First-principles data

| formula | space group | functional | magnetisation μ0M in r2SCAN [T] |
|---|---|---|---|
| MgFe₂PdO₆ | R3, rhombohedral | r²SCAN | 0.00 |
| MAB phase manganese aluminium boride | Cmmm, orthorhombic | r²SCAN | 0.00 |
| Bi2MnTe4 | R-3m | r²SCAN | 0.00 |
| TaCo₂RhH | P4/mmm, tetragonal | r²SCAN | 0.21 |
| bismuth chromite | R3c, rhombohedral | r²SCAN | 0.00 |
| KMnWF₆ | Pmmm, orthorhombic | r²SCAN | 0.00 |
| perovskite rubidium trifluoromanganate | Pm3̄m, cubic | r²SCAN | 0.00 |
| FeOsF₈ | C2/m, monoclinic | r²SCAN | 0.00 |
| hexagonal FeInO₃ | P6₃/mmc, hexagonal | r²SCAN | 0.00 |
| FeMoF6 | I4/m | r²SCAN | 0.19 |
| L10 MnGa | P4/mmm, tetragonal | r²SCAN | 0.00 |
| AuCrS₂ | R3̄m, rhombohedral | r²SCAN | 0.00 |
| CeCrOsO₆ | P312, trigonal | r²SCAN | 0.00 |
| Y₂Co₃Ni | R3̄m, rhombohedral | r²SCAN | 0.39 |
| KMn₄AsSe₃ | Amm2, orthorhombic | r²SCAN | 0.00 |
| Rb₂ReI₂Br₄ | I4/m, tetragonal | r²SCAN | 0.00 |
| Sr₃BiMnF₅ | P4/nmm, tetragonal | r²SCAN | 0.00 |
| FeOsCl₈ | Immm, orthorhombic | r²SCAN | 0.00 |
| chromic chloride | P6₃/mcm, hexagonal | r²SCAN | 0.00 |
| CrPaTcO₆ | P312, trigonal | r²SCAN | 0.00 |
| Ba₃BiMnF₅ | R3̄m, rhombohedral | r²SCAN | 0.00 |
| MnF2 | Pbcn | r²SCAN | 0.00 |
| K₂CuFeF₆ | Fm3̄m, cubic | r²SCAN | 0.00 |
| Fe₂IrH | P3̄m1, trigonal | r²SCAN | 0.00 |